Computed values

[HISS] Hf2SnS4Se2 (P3m1): calculated smallest direct gap = 2.384 eV
[r2SCAN50+SOC] SrAsPN4 (Cc): calculated smallest direct gap = 7.764 eV